Computed values

Q: What does rev-vdW-DF2 give for the band of the rock of CH3 bonded to Al (mixed with the motion of the slab's own bonds; the higher in wavenumber of 2 such; 2 modes per cell) at the reacting site after the step Hf-O-H* + AlMe3 → Hf-O-AlMe2* + CH4 (earlier: HfCl4 binds at O-H and loses Cl as HCl, then H2O replaces the grafted group's Cl with OH, releasing HCl (three times)) on α-cristobalite SiO2(101) with 4.9 single silanols per nm² (1.6 nm² cell) (remark: such values missed their lab check in r2SCAN+rVV10; the product may have lower forms; less sure, as it couples to atoms that were held)?
A: The harmonic wavenumber (intensity-weighted mean) is 704 cm-1.